{"formula": "monoclinic Na₂PS₃ (110) surface", "sg": "C2/m", "case": "t_film = 11.1 Å", "xc": "PBEsol", "specific surface energy [J/m^2]": 0.2}
{"formula": "cubic AuSn₂ (111) surface", "sg": "Fm3̄m", "case": "t_film = 3.9 Å", "xc": "SevenNet-0 (machine-learned potential)", "specific surface energy [J/m^2]": 0.3}